Simulation summary

Q: What does r²SCAN give for ordered ZnGa0.75Al0.25 (space group #12)?
A: The states at the Fermi level is 0.28 per eV per atom.

Task: estimate the r²SCAN+U result for Co6OF11 (space group #38).
Answer: formation energy -2.23 eV per atom

Q: What does r²SCAN give for thorium cobalt arsenide (ThCoAs) (space group #164)?
A: The magnetic moment is 0.00 μB per atom.

Q: What does r²SCAN shifted to the HSE06 gap give for La4OS4Cl2 (space group #36)?
A: The refractive index at 589 nm (along a) is 2.42, the refractive index at 589 nm (along b) is 2.36 and the refractive index at 589 nm (along c) is 2.42.

Q: What does HSE give for LiMnIn2Cl5 (space group Cmc21)?
A: The calculated band gap is 2.54 eV.

Task: estimate the r²SCAN+U+rVV10 shifted to the HSE06 gap result for Rb2WCl4F2 (space group C2/m).
Answer: refractive index at long wavelengths 1.79, electronic permittivity 3.20, refractive index at 589 nm 1.83, birefringence at long wavelengths 0.143, birefringence at 589 nm 0.172 and onset of direct absorption at 1 per μm 3.48 eV

Task: estimate the r²SCAN result for iron aluminum germanide (Fe6AlGe) (space group #65).
Answer: mean Bader basin volume (Fe) 12.5 Å³, mean Bader basin volume (Al) 7.6 Å³ and mean Bader basin volume (Ge) 14.9 Å³

Q: What does r²SCAN give for Y(CO3)(OH) (space group #19)?
A: The distance to the next valence band is 0.00 eV.